First-principles data

At the PBEsol on HSE06 bands + spin-orbit coupling level, MgGeN₂ (magnesium germanium nitride) (No. 166) (ε_[0001] = -0.8%, uniaxial) shows an isotropic average of the electron mobility at T = 300 K of 395.4 cm²/Vs, a μe along the stress axis at 300 K of 298.7 cm²/Vs, a μn (⊥ stress, avg., 300 K) of 443.7 cm²/Vs, a directionally averaged hole mobility at 300 K of 67.08 cm²/Vs, a longitudinal hole mobility μh (along the stress, T = 300 K) of 19.51 cm²/Vs and an average hole mobility perpendicular to the stress at 300 K of 90.87 cm²/Vs.